DFT results

A surface Ti atom (bonded to 5 O, and to N of the adsorbate; 1.5 Å below the adsorbate-free surface's top heavy atom) beside intact adsorbed trimethyl(pyrrolidino)silane on hydroxylated anatase TiO2(001), with 4.7 terminal OH per nm² (coverage 0.78 per nm²) was studied in HSE06 ΔSCF on r2SCAN+rVV10 geometries (remark: its lab check passed, but had no case like this; the real surface's full reconstruction is left out; at best metastable, as a reacted form is lower; less sure for a transition metal in a compound), where its Ti 2p3/2 core-level shift with respect to the substrate line equals -0.25 eV.

A surface Ti atom (bonded to 3 N, and to O of the adsorbate; 0.7 Å above the adsorbate-free surface's top heavy atom) beside reacted H2O2 (split into O (on Ti) and H2O (with no bond to the surface)) on TiN(111), with a full layer of NH in the places of the next N (coverage 1.08 per nm²) was studied in PBEsol ΔSCF on r2SCAN+rVV10 geometries (remark: its lab check passed, but had no case like this; an idealized termination; other products may be lower), where its Ti 2p3/2 core-level shift with respect to the substrate line equals 0.40 eV.

A Ti atom (in C12H21O5Ti; bonded to 2 O and 3 C, and to O of the surface) of the adsorbed product of the step O-Ti(C5Me5)(OMe)2* + O3 → O-Ti(OMe)2(C5Me5O3)* (earlier: Ti(C5Me5)(OMe)3 binds at O-H and loses OMe as MeOH) on hydroxylated α-cristobalite SiO$_2$(101) (single silanols, 4.9 OH/nm²) (adsorption density 0.61 nm⁻²) was studied in PBEsol ΔSCF on r2SCAN+rVV10 geometries (remark: not checked against measurements; the product may have lower forms; less sure for a transition metal in a compound), where its core-level Ti 2p3/2 binding-energy shift (relative to Ti bonded to 3 O and 5 C in gaseous Ti(C5Me5)(OMe)3) equals 0.85 eV.